formula & space group & system & functional & remark & result \\
\hline
AlN (aluminum nitride) & - & hafnium–lithium complex (Hf_{Al}–Li_{Al}), charge +1, spin 1, about Cs symmetry, nucleus: N with 2 Al at 1.85 Å, 1 Li at 1.98 Å and 1 Hf at 1.99 Å, 3.22 Å from the atom with the most spin & r2SCAN on HSE06 geometries & - & quadrupole coupling eQVzz/h of ¹⁴N -1.08 MHz; net spin on the atom (in its Voronoi cell) 0.082 electrons \\
ZrSiO4 (zirconium silicate) & I4_1/amd & nitrogen–vacancy complex (N_{O}–v_{O}), charge +2, spin 1/2, about Cs symmetry, nucleus: N with 1 Si at 1.77 Å and 2 Zr at 2.23 to 2.28 Å, part of the defect and with the most spin & r2SCAN on HSE06 geometries & - & quadrupole coupling eQVzz/h of ¹⁴N 5.17 MHz; net spin on the atom (in its Voronoi cell) 0.856 electrons \\
GaN (gallium nitride) & - & aluminum–boron complex (Al_{Ga}–B_{Ga}), charge +1, spin 1/2, about Cs symmetry, nucleus: N with 4 Ga at 1.95 Å, 2.98 Å from the atom with the most spin, mean of 2 alike & r2SCAN on HSE06 geometries & - & quadrupole coupling eQVzz/h of ¹⁴N 0.21 MHz; net spin on the atom (in its Voronoi cell) 0.048 electrons \\
β-silicon nitride & P6_3/m & vanadium substituting for silicon, charge -1, spin 1, about Cs symmetry, nucleus: N with 2 Si at 1.69 Å and 1 V at 1.94 Å, 1.94 Å from the atom with the most spin & PBEsol on HSE06 geometries & the sign means little, as η is near 1 & quadrupole coupling eQVzz/h of ¹⁴N -1.21 MHz \\